r2SCAN+rVV10 run on intermetallic Ti3Pd2 (110) (P4/mmm, #123), 8.0 Å film finished: calculated bandgap energy = 0.00 eV
DFT (LDA) run on cadmium palladium platinum oxide CdPdPt2O6 (Cmmm, #65), bismuth substituting for cadmium (Bi_Cd), 1 in 4 finished: calculated largest eigenvalue gap in the neighborhood of the Fermi level = 0.295 eV, calculated occupied-unoccupied gap = 0.000 eV
DFT-PBEsol run on intermetallic Co3Ni3In2 (Amm2, #38), neutral indium vacancy (V_In) (site 1 of 2), 32-atom cell finished: D(E) averaged from about 0.4 eV below to about 0.4 eV above EF = 1.284 states/eV per atom, spin polarization P close to the Fermi level = -61.56 %, M_tot per cell = 20.54 Bohr magnetons, maximum local spin moment = 1.632 Bohr magnetons
MACE-MPA-0 (machine-learned potential) run on intermetallic TiNbPd14 (Cmmm, #65) finished: formation energy from the elements = -0.32 eV/atom
DFT-HSE06 run on intermetallic Mg3In2Ga (010) (Cmmm, #65), 6.8 Å film finished: D(E) averaged from about 0.2 eV below to about 0.2 eV above EF = 0.457 states/eV per atom
DFT-r2SCAN run on NbW3CN3 (P-6m2, #187) finished: a-axis lattice constant = 5.801 Å, length of lattice vector c = 2.848 Å
r2SCAN+D3(BJ)-ATM run on double perovskite Sr2CuOsO6 (100), 5.3 Å film finished: maximum local spin moment = 0.416 Bohr magnetons
DFT-PBEsol run on silver copper oxide Ag2Cu2O3 (Fddd, #70), nitrogen substituting for oxygen (N_O) (next to 4 Cu), 1 in 12 finished: D(E) averaged from about 0.4 eV below to about 0.4 eV above EF = 0.343 states/eV per atom, spin polarization P close to the Fermi level = 4.38 %, M_tot per cell = 2.003 Bohr magnetons, maximum local spin moment = 0.280 Bohr magnetons
DFT (LDA) run on TaNb2MoS8 (P-6m2), neutral Nb interstitial, 48-atom cell, from the pure elements (remark: doubtful: it includes the strain energy of another functional's geometry) finished: formation energy E_f = -2.88 eV
DFT-r2SCAN run on SrCuSeF (100) (P4/nmm, #129), 6.0 Å film finished: E_surf = 0.69 J/m2
DFT-HSE06 run on WMo2Se2Te4 (P-6m2, #187), bismuth substituting for tellurium (Bi_Te) (site 2 of 2), 1 in 16 (remark: doubtful: a missing or small moment may come from starting with too little spin, or none) finished: calculated largest eigenvalue gap in the neighborhood of the Fermi level = 0.261 eV, calculated occupied-unoccupied gap = 0.000 eV, M_tot per cell = 0.000 Bohr magnetons, maximum local spin moment = 0.000 Bohr magnetons
r2SCAN+rVV10 run on TaV2Mn3 (P4/mmm) finished: D(E) averaged from about 0.2 eV below to about 0.2 eV above EF = 0.262 states/eV per atom
M11 run on SnPb5S3Te2Se (Cm, #8) finished: median energy of optical excitations = 7.864 eV
DFT-HSE06 run on strontium lanthanum silicide Sr3La3Si4 (C2, #5), neutral strontium vacancy (V_Sr) (12-fold site), 30-atom cell, from the pure elements (remark: doubtful: it includes the strain energy of another functional's geometry) finished: formation energy E_f = 1.81 eV
DFT-PBEsol run on intermetallic PtPd4Ni4 (I4/mmm, #139) finished: D(E) averaged from about 0.4 eV below to about 0.4 eV above EF = 1.476 states/eV per atom, spin polarization P close to the Fermi level = -49.88 %, maximum local spin moment = 0.802 Bohr magnetons
DFT-r2SCAN run on intermetallic SrMg3Ag2 (P6/mmm, #191), neutral magnesium vacancy (V_Mg), 36-atom cell finished: D(E) averaged from about 0.4 eV below to about 0.4 eV above EF = 0.492 states/eV per atom
DFT-PBEsol run on rhenium silver fluoride ReAgF6 (R-3, #148), manganese substituting for rhenium (Mn_Re), 1 in 4 finished: D(E) averaged from about 0.4 eV below to about 0.4 eV above EF = 0.392 states/eV per atom, spin polarization P close to the Fermi level = 97.13 %, M_tot per cell = 8 Bohr magnetons, maximum local spin moment = 2.546 Bohr magnetons
PET-MAD-S 1.6 (machine-learned potential) run on In4Al4N2As3P3 (Cm, #8) finished: speed of sound (longitudinal, polycrystalline) = 5.297 km s⁻¹, transverse sound velocity vt of the polycrystalline aggregate = 2.873 km s⁻¹, Debye temperature from elastic constants = 346.3 K
HSE06+D3(BJ) run on ordered GaTe0.375Se0.625 (Cm, #8), neutral copper in an interstitial position (Cu_i), 32-atom cell finished: calculated largest eigenvalue gap in the neighborhood of the Fermi level = 1.099 eV, calculated occupied-unoccupied gap = 0.000 eV
DFT (LDA) run on rhombohedral perovskite lanthanum aluminate, bromine substituting for oxygen (Br_O), 1 in 24 (remark: doubtful: it includes the strain energy of another functional's geometry) finished: energy of substitution = 8.84 eV
rev-vdW-DF2 run on MgTiPtPd (F-43m), neutral Pt-on-Mg antisite, 32-atom cell, from the pure elements (remark: doubtful: it includes the strain energy of another functional's geometry) finished: formation energy E_f = 0.32 eV
DFT-r2SCAN run on intermetallic BaPtZn3 (I4mm, #107) finished: a-axis lattice constant = 4.461 Å, length of lattice vector c = 10.72 Å
DFT-PBEsol run on chalcopyrite copper indium telluride, tungsten substituting for indium (W_In), 1 in 8 finished: M_tot per cell = 1.002 Bohr magnetons, maximum local spin moment = 0.648 Bohr magnetons
DFT-HSE06 run on W2N (P63/mmc) finished: D(E) averaged from about 0.4 eV below to about 0.4 eV above EF = 0.397 states/eV per atom
DFT-HSE06 run on SrO, (10-11) film, about 15 Å thick, with S for the outermost O finished: calculated smallest direct gap = 2.325 eV
DFT-HSE06 run on palladium phosphide Pd2P (P31m, #157) finished: D(E) averaged from about 0.4 eV below to about 0.4 eV above EF = 0.398 states/eV per atom
DFT-PBEsol run on tetragonal perovskite cesium strontium chloride (100), 3.9 Å film finished: valence band maximum below the vacuum level = 6.36 eV
r2SCAN+D3(BJ) run on Hf4SSe3Te4 (Pm), neutral Hf vacancy (site 2 of 4), 24-atom cell (remark: doubtful: the cell, or its vacuum, may be too small for this result) finished: D(E) averaged from about 0.4 eV below to about 0.4 eV above EF = 0.316 states/eV per atom
DFT-PBEsol run on barium metatantalate (C2/m, #12) finished: cell volume per atom = 15.5 Å³ per atom
DFT-PBEsol run on Cs2TeCl4I2 (I4/mmm, #139) finished: Debye temperature from elastic constants = 112.1 K
r2SCAN+SOC run on intermetallic Au4Al3 (110) (I4/mmm, #139), 12.2 Å film finished: electron work function = 4.73 eV
DFT (LDA) run on calcium tin phosphide Ca4SnP (P4/mmm, #123), (101) surface, 4.1 Å film finished: D(E) averaged from about 0.2 eV below to about 0.2 eV above EF = 0.771 states/eV per atom